Computed values

We ran LAK on SnGe<sub>3</sub>O<sub>8</sub> (Cmmm) and found that its calculated max. energy gap near E<sub>F</sub> is 1.786 eV and its calculated E<sub>gap</sub> (HOMO-LUMO) is 1.786 eV.
We ran HSE06 on Ba<sub>2</sub>ZrPbO<sub>6</sub> (I4/m) and found that its calculated max. energy gap near E<sub>F</sub> is 3.692 eV and its calculated E<sub>gap</sub> (HOMO-LUMO) is 3.692 eV.
We ran AM05 on Cl-site I in alpha-CsCl (1 in 16) and found that its calculated max. energy gap near E<sub>F</sub> is 4.937 eV and its calculated E<sub>gap</sub> (HOMO-LUMO) is 4.937 eV. Experiment gives undoped CsCl (Pm-3m) a band gap of 8.1 eV.
We ran HSE06@PBE on a neutral O self-interstitial in Ge<sub>2</sub>N<sub>2</sub>O (Cmc2<sub>1</sub>) (30-atom cell) and found that its calculated max. energy gap near E<sub>F</sub> is 3.461 eV and its calculated E<sub>gap</sub> (HOMO-LUMO) is 3.461 eV.